Computed values

With rev-vdW-DF2, we obtain for Si(CH3)2 on Mo(110) (remark: this method missed its lab check) a reaction energy to form it from the gases CH4, SiH4 and H2 of -0.67 eV.